LiEu$_{2}$RuO$_{6}$ (P2$_{1}$/c) was studied in r2SCAN, where its total magnetic moment per atom equals 0.00 μ_B/atom.
Within r2SCAN, LaY$_{4}$Al (P4/mmm) is found to have an occupation n_3p per Al atom of 2.3 and a centre of gravity of the occupied Al 3p states with respect to the Fermi energy of -1.86 eV.
Y2Ga3Si (Pmm2) was studied in r2SCAN, where its volume per atom equals 20.2 Å³/atom.
Within r²SCAN+rVV10, ZrTe$_{2}$ (P6$_{3}$mc) is found to have a bare plasma frequency ω$_{pl}$ of 1.48 eV, a r.m.s. Fermi speed of 3.30 ×10⁵ m/s, a resistivity–mean free path product (ρλ) of 87.5 ×10⁻¹⁶ Ω m², a lowest plasma frequency ω$_{p}$ of 0.33 eV, a maximum plasma frequency of 1.80 eV and a resistivity × MFP along the best axis of 59.6 ×10⁻¹⁶ Ω m².
ScCu$_{8}$Ga$_{3}$ (P3m1) was studied in r2SCAN, where its occupation n_3d per Sc atom equals 1.9, its centre of gravity of the occupied Sc 3d states with respect to the Fermi energy equals -2.61 eV, its occupation n_3d per Cu atom equals 9.7, its centre of gravity of the occupied Cu 3d states with respect to the Fermi energy equals -3.34 eV, its occupation n_4s per Ga atom equals 1.3 and its centre of gravity of the occupied Ga 4s states with respect to the Fermi energy equals -6.40 eV.
La2Ni3RhSb4 (P-4m2) was studied in r2SCAN, where its Bader volume averaged over La sites equals 22.1 Å³, its Bader volume averaged over Ni sites equals 15.4 Å³, its Bader volume averaged over Rh sites equals 20.4 Å³ and its Bader volume averaged over Sb sites equals 23.9 Å³.
Within r2SCAN, Sc$_{3}$RuGa$_{2}$AlGe$_{2}$ (Amm2) is found to have a bulk modulus B$_{0}$ of 110 GPa.
Within r²SCAN+rVV10, Cs$_{2}$MnSnS$_{4}$ (Fddd) is found to have a volume per atom of 32.1 Å³/atom.
Within r2SCAN, RbKNa$_{2}$Se$_{2}$ (P4mm) is found to have a r2SCAN band gap without spin-orbit coupling of 2.67 eV.
La$_{6}$CmO$_{12}$ (R-3) was studied in r2SCAN, where its Cm-site μ$_{spin}$ magnitude (incl. SO coupling) equals 4.35 μB and its total m$_{s}$ (with SOC) equals 3.88 μB per formula unit.
ZnPd(NH3)4(C2O4)2·4H2O (I222) was studied in r2SCAN, where its r2SCAN band gap without spin-orbit coupling equals 3.58 eV.
Within r²SCAN+rVV10, Gd$_{2}$CdSe$_{4}$ (Fd-3m) is found to have a total magnetic moment per atom of 0.00 μ_B/atom.
AgBSe$_{2}$ (C2/m) was studied in r²SCAN+rVV10 shifted to the HSE06 gap, where its refractive index (589 nm, 35° from c) equals 2.39, its refractive index n$_{b}$ at 589 nm equals 2.65 and its n (λ = 589 nm, E at 22° to a) equals 2.88.
Within r2SCAN, the 193Ir Mössbauer parameters of Ca$_{2}$MgIr$_{4}$Sn$_{3}$ (P-4m2) is found to have an average isomer shift relative to Ir metal of -0.04 mm/s.
Within r2SCAN, Ca$_{3}$Ag$_{4}$Al$_{4}$ (I-43m) is found to have a modulus of elasticity in shear of 17.3 GPa, a Young modulus of 47.4 GPa, a Poisson's ratio ν of 0.37, a crystal density of 4.40 g cm⁻³, a bulk modulus B of 61.4 GPa and a universal elastic anisotropy (A$_{U}$) of 0.94.
Within r²SCAN shifted to the HSE06 gap, BaReO$_{4}$F (C2/m) is found to have a n (λ = 589 nm, E at 21° to a) of 1.75, a refractive index n$_{b}$ at 589 nm of 1.75 and a refractive index (589 nm, 29° from c) of 1.78.